crystal	symmetry	system	functional	remark	result
Zr₆C₃N₂	C2/m, no. 12	-	HSE06	-	D(E) averaged from about 0.4 eV below to about 0.4 eV above E_F 0.260 states/eV per atom
h-TiAl₂	-	-	r2SCAN+rVV10	-	D(E) averaged from about 0.4 eV below to about 0.4 eV above E_F 0.447 states/eV per atom
Ni3Ag3Sn2	Pmm2	neutral Ni-on-Sn antisite (site 2 of 2), 32-atom cell	PBEsol	-	D(E) averaged from about 0.4 eV below to about 0.4 eV above E_F 0.714 states/eV per atom
La8FeGa2	P-1	-	TM	-	D(E) averaged from about 0.4 eV below to about 0.4 eV above E_F 0.995 states/eV per atom
Pt₂Si	P31m, no. 157	Sb replacing Pt (11-fold site), 1 in 18	r2SCAN	-	D(E) averaged from about 0.4 eV below to about 0.4 eV above E_F 0.202 states/eV per atom
Zr₄Zn₃Al	P4/mmm, no. 123	neutral interstitial B, 32-atom cell	PBEsol	-	D(E) averaged from about 0.4 eV below to about 0.4 eV above E_F 0.671 states/eV per atom
alpha-Ti₃C₂Si	-	Zn replacing Ti (6-fold site), 1 in 24	HSE12s	-	D(E) averaged from about 0.4 eV below to about 0.4 eV above E_F 0.233 states/eV per atom
Ta₃B₄	Immm, no. 71	Bi replacing Ta (7-fold site), 1 in 15	HISS	-	D(E) averaged from about 0.4 eV below to about 0.4 eV above E_F 0.221 states/eV per atom
Ta₄AuC₃	P6₃/mmc, no. 194	-	r2SCAN+D3(BJ)-ATM+SOC	-	D(E) averaged from about 0.4 eV below to about 0.4 eV above E_F 0.374 states/eV per atom
HfTi₅Ga₆	Immm, no. 71	neutral missing Ti atom (site 1 of 3), 36-atom cell	HSE12	-	D(E) averaged from about 0.4 eV below to about 0.4 eV above E_F 0.418 states/eV per atom
Sn₅Si₂Ge₇	R3m, no. 160	neutral missing Ge atom (site 2 of 7), 42-atom cell	GAM	doubtful: a label or description may not fit the structure that was computed	D(E) averaged from about 0.4 eV below to about 0.4 eV above E_F 0.199 states/eV per atom
Hf₂Zr₂Al₂C₅	Cm, no. 8	Si replacing Al (4-fold site), 1 in 6	mTASK	-	D(E) averaged from about 0.4 eV below to about 0.4 eV above E_F 0.232 states/eV per atom
Zr₃IrRhAuZn₃	P3, no. 143	-	N12	-	D(E) averaged from about 0.4 eV below to about 0.4 eV above E_F 0.633 states/eV per atom
Sc₂Cu₂Si₃	P2₁/m, no. 11	neutral Cu on the Sc site (9-fold site), 28-atom cell	HSE12s	-	D(E) averaged from about 0.4 eV below to about 0.4 eV above E_F 0.190 states/eV per atom
Mn3Co8Si5	Pm-3m	Re substituting for Mn, 1 in 6	PBEsol	doubtful: the average over energy may be far from the value at the Fermi level itself, and can even change the other way	D(E) averaged from about 0.4 eV below to about 0.4 eV above E_F 0.534 states/eV per atom; degree of spin polarisation around E_F -7.12 %
BaCaCuAl	R3m, no. 160	-	r2SCAN	-	D(E) averaged from about 0.4 eV below to about 0.4 eV above E_F 0.866 states/eV per atom
BaGaGe	P6₃/mmc, no. 194	Ca replacing Ba (site 2 of 2), 1 in 12	HSE06	-	D(E) averaged from about 0.4 eV below to about 0.4 eV above E_F 0.361 states/eV per atom
KHfBr₃	P6₃/mmc, no. 194	-	MS-B86bl	-	D(E) averaged from about 0.4 eV below to about 0.4 eV above E_F 0.365 states/eV per atom
Sn₃Ge₈C₃	Cm, no. 8	neutral missing Sn atom (site 2 of 3), 42-atom cell	HISS	-	D(E) averaged from about 0.4 eV below to about 0.4 eV above E_F 0.103 states/eV per atom
PtAgF₆	R3̄, no. 148	neutral missing F atom, 32-atom cell	r2SCAN+SOC	-	D(E) averaged from about 0.4 eV below to about 0.4 eV above E_F 0.616 states/eV per atom
AgGa2Se4	P-42m	Mn substituting for Ag, 1 in 4	r2SCAN	-	D(E) averaged from about 0.4 eV below to about 0.4 eV above E_F 0.374 states/eV per atom; degree of spin polarisation around E_F 16.07 %; total spin magnetic moment of the cell 3.811 μ_B; maximum site-projected spin moment 4.305 μ_B
TiTaO₄	Cmm2, no. 35	Pt replacing Ti (site 2 of 3), 1 in 6	BEEF-vdW	-	D(E) averaged from about 0.4 eV below to about 0.4 eV above E_F 0.323 states/eV per atom; degree of spin polarisation around E_F 48.22 %; total spin magnetic moment of the cell 3.596 μ_B; maximum site-projected spin moment 0.717 μ_B
HfNb₃Pt₄Ge₄	Pm, no. 6	-	PBEsol	-	D(E) averaged from about 0.4 eV below to about 0.4 eV above E_F 0.560 states/eV per atom; mixing energy relative to HfPtGe and NbPtGe in the Pnma structure -1.312 meV atom⁻¹
Ba₄AsSe₂	Cmcm, no. 63	Al replacing As, 25% Al	r2SCAN	-	D(E) averaged from about 0.4 eV below to about 0.4 eV above E_F 0.541 states/eV per atom